Calculated properties

monoclinic Ag3O3Tl [No. 13] / PET-MAD, harmonic, on a structure that the potential relaxed and DFT didn't / lowest optical phonon at Γ (negative if imaginary) by a learned potential 27 cm⁻¹ / highest phonon at Γ without the LO shift by a learned potential 520 cm⁻¹ / lowest phonon among the waves that double the cell (negative if imaginary) by a learned potential 17 cm⁻¹ / most imaginary phonon (negative, or 0 if there is none) by a learned potential 0 cm⁻¹ / top of the phonon spectrum by a learned potential 528 cm⁻¹ / mean phonon frequency by a learned potential 212 cm⁻¹
monoclinic ordered CaGe0.5Si0.5N2 [No. 8] / r2SCANh / magnetic moment 0.00 μB/atom
cubic CoO2H (cobalt oxyhydroxide) [No. 205] / r2SCAN+rVV10 / density 5.90 g/cm³ / cohesive energy 4.44 eV/atom [experimental value: CoO2H (R-3m): density = 4.6 g/cm³]
orthorhombic AlBe3Ti3 [No. 63] / DFT (PBE) / magnetic moment 0.00 μB/atom
Sr2Mn2N3 [C2/c] / DFT (PBE) / theoretical least direct gap 0.36 eV
orthorhombic Ca2PtZn [No. 26] / r2SCAN meta-GGA / volume 24.3 Å³/atom
Cs3Ag2AuP2 [C2/m] / HSE06 hybrid DFT / volume 32.7 Å³/atom
triclinic F3HO2P2 [No. 1] / r2SCAN+D4 / magnetic moment 0.00 μB/atom
orthorhombic BMn2MoO5 [No. 55] / r2SCAN+U / theoretical band gap 2.94 eV
orthorhombic EuIn2IrLi2 [No. 63] / r2SCAN meta-GGA / magnetic moment 0.00 μB/atom
spinel MgO4Rh2 / HSE06 hybrid DFT / theoretical least direct gap 3.12 eV
monoclinic AlAs2KS5 [No. 5] / r2SCAN+rVV10 / volume 26.4 Å³/atom
rhombohedral Ca4MnO5 [No. 166] / r2SCAN meta-GGA / formation energy -2.93 eV/atom
orthorhombic MnSeO4 (manganese selenate) [No. 62] / r2SCAN+U+rVV10 / density 4.13 g/cm³ / energy above competing phases 74 meV/atom [experimental value: density = 4.157 g/cm³ (β, ZnSO4 type, X-ray density)]
monoclinic Fe2TiO5 (ferric titanate) [No. 15] / r2SCAN+U / largest atomic moment 3.84 μB / magnetisation 0.00 T / lead of parallel spins over the best other order -151 meV per magnetic atom
monoclinic Cl6Cu2Pb [No. 4] / r2SCAN+rVV10 / theoretical least direct gap 1.02 eV
Zr4SiBi2 [I4/mcm] / DFT (PBE) / magnetic moment 0.00 μB/atom
monoclinic Na2O11V4 [No. 12] / r2SCAN+rVV10 / density 3.52 g/cm³ / energy above competing phases 10 meV/atom / cohesive energy 5.66 eV/atom
KIrS2 [P63/mmc] / r2SCAN+rVV10 / volume 19.7 Å³/atom
tetragonal Cs2I2STl2 [No. 139] / r2SCAN+rVV10 / magnetic moment 0.00 μB/atom
tetragonal C2CoNp [No. 129] / r2SCAN meta-GGA / magnetic moment 0.00 μB/atom
tetragonal FeF4 (iron tetrafluoride) [No. 87] / r2SCAN+U+rVV10 / density 3.67 g/cm³
tetragonal MnSi4V [No. 123], ISPIN = 1 / r2SCAN meta-GGA / density 5.08 g/cm³ / cohesive energy 4.72 eV/atom / states at Fermi level 0.42 per eV per atom
Cu2MgAl2Te5 [Cm] / r2SCAN meta-GGA / volume 28.8 Å³/atom